Compound, Space group, Method, Remark, Alloy formation enthalpy from the P-62m parent compounds MnPdGe and MnPdSi [meV/atom]
Ge2Mn3Pd3Si, "P-62m, no. 189", WC, doubtful: it includes the strain energy of another functional's geometry, -12.51